DFT results

Task: estimate the PBEsol ΔSCF on r²SCAN+rVV10 geometries result for a surface O atom (bonded to H and Al, and to B of the adsorbate; donating 2 H bonds to O; 0.5 Å above the adsorbate-free surface's top heavy atom) beside intact adsorbed BCl3 on hydroxylated (0001) surface of α-Al<sub>2</sub>O<sub>3</sub> with a bridging OH density of 15.3 nm⁻² (coverage 0.73 per nm²) (remark: its lab check passed, but had no case like this; a bond of the surface opens).
Answer: BE(O 1s) relative to E<sub>vac</sub> of the surface prior to adsorption (single-line experimental calibration) 536.95 eV and O 1s BE shift from the substrate signal 2.61 eV

Task: estimate the PBEsol ΔSCF on r²SCAN geometries result for the mean line of the regular O atoms 3 to 5.5 Å from the metal in the amorphous Al2O3 in a stack of amorphous Al2O3 between TiN(001) electrodes with 5.2 more O per nm² (remark: one small model of the interface; the stack has a lower, rebuilt form; the oxide's binding energies are probably too high).
Answer: O 1s core-electron binding energy (CEBE) from the Fermi level, with one-line calibration to experiment 530.82 eV

Q: What does r²SCAN ΔSCF on r²SCAN+rVV10 geometries give for an O atom (in CO; bonded to C) of reacted COS (split into CO (on Ir) and S (on Ir)) on Ir(111), with a quarter layer of O in fcc hollows (2×2) (coverage 0.98 per nm²) (remark: its lab check passed, but had no case like this; other products may be lower)?
A: The O 1s core-level binding energy (CLBE, Fermi-level reference, aligned to one measured peak) is 532.16 eV.

Task: estimate the PBEsol ΔSCF on r²SCAN+rVV10 geometries result for an O atom (in C2H4O2; bonded to C, and to Si of the surface) of reacted acetic acid (turned into C3H7O2 (with CH3 from the slab, on Si)) on amorphous SiO2 with 2.1 OSiMe3 and 2.1 OH per nm² (coverage 0.69 per nm²) (remark: its lab check passed, but had no case like this; one small patch, and a learned potential made the glass; the surface is metastable, as it has a lower form; other products may be lower).
Answer: BE(O 1s) relative to E<sub>vac</sub> of the surface prior to adsorption (single-line experimental calibration) 536.57 eV and O 1s BE shift from the substrate signal -0.97 eV

Q: What does PBEsol ΔSCF on r²SCAN+rVV10 geometries give for a surface O atom (bonded to Si, and to Mo of the adsorbate; level with the adsorbate-free surface's top heavy atom) beside the adsorbed product of the step O-H* + MoO2Cl2 → O-MoO2Cl* + HCl on Si<sub>0.5</sub>Ge<sub>0.5</sub>(100) with every Si–Ge dimer saturated by OH (on Si) and H (on Ge), adjacent dimers in a row oppositely oriented (coverage 0.82 per nm²) (remark: its lab check passed, but had no case like this; one random arrangement of the alloy; the product may have lower forms; less sure, as electrons probably drifted into a level that the hole pulls down)?
A: The BE(O 1s) relative to E<sub>vac</sub> of the surface prior to adsorption (single-line experimental calibration) is 536.47 eV.

Task: estimate the r²SCAN ΔSCF on r²SCAN+rVV10 geometries result for an O atom (bonded to H and C, and to Ru of the surface) of intact adsorbed CF3COOH on bare Ru(0001) (coverage 0.99 per nm²) (remark: its lab check passed, but had no case like this).
Answer: O 1s core-level binding energy (CLBE, Fermi-level reference, aligned to one measured peak) 532.50 eV

Task: estimate the r²SCAN ΔSCF on r²SCAN+rVV10 geometries result for a surface O atom (bonded to 2 Hf, and to C of the adsorbate; level with the adsorbate-free surface's top heavy atom) beside intact adsorbed acetic acid on clean (001)-oriented monoclinic HfO<sub>2</sub> surface (coverage 0.95 per nm²) (remark: its lab check passed, but had no case like this; the surface is metastable, as it has a lower form; at best metastable, as a reacted form is lower; a bond of the surface opens).
Answer: BE(O 1s) relative to E<sub>vac</sub> of the surface prior to adsorption (single-line experimental calibration) 537.35 eV, O 1s BE shift from the substrate signal 1.30 eV, initial-state part of BE(O 1s) − BE(substrate O 1s) 0.63 eV and O 1s core-level shift from the substrate line (final-state part only) 0.67 eV

Q: What does LAK ΔSCF on r²SCAN geometries give for an O atom (bonded to 1 Al at 1.89 Å, 2 Hf at 2.07 to 2.16 Å and 1 Ti at 2.22 Å; bonded to the added Al; 2.1 Å into the amorphous HfO2 from the electrode's outer plane) at Al on N's site (2.3 Å into the amorphous HfO2 from the electrode's outer plane) in a stack of amorphous HfO<sub>2</sub>/amorphous SiO<sub>2</sub> stack sandwiched between TiN(001) electrodes with 1.7 additional oxygen atoms/nm² (remark: atoms' shifts narrowly missed their lab check; one small model of the interface; includes a wider rearrangement of the stack; atoms move off their sites; the oxide's binding energies are probably too high)?
A: The O 1s core-electron binding energy (CEBE) from the Fermi level, with one-line calibration to experiment is 531.90 eV.